DFT results

| compound | space group | case | method | median mean free path (MFP) of heat-conducting phonons [nm] | thermal-conductivity-weighted median phonon group velocity [km/s] | median τ of heat-carrying phonons [ps] |
|---|---|---|---|---|---|---|
| La4Al2O9 | P21/c, #14 | at T = 300 K | r2SCAN meta-GGA | 33 | 2.8 | 11 |